Calculated properties

ωB97X-D3(BJ) gives gaseous MoCl5(hmds)⁻ (doublet, anion of: (bis(trimethylsilyl)amido)pentachloromolybdenum) a highest Cl Hirshfeld spin population of 0.05 and a Hirshfeld spin population on the bis(trimethylsilyl)amido ligand of -0.05.